Simulation summary

Q: What does RPBE//rev-vdW-DF2 give for SiH3SiH2SiH2 adsorbed on Si-terminated Mo3Si(110) precovered with 8.9 Si per nm² (1.35 nm² cell) (remark: the same calculation in rev-vdW-DF2 missed its lab check on clean surfaces; an adsorbate has partly split)?
A: The change in adsorption energy relative to the clean surface (positive = weaker binding) is 1.09 eV.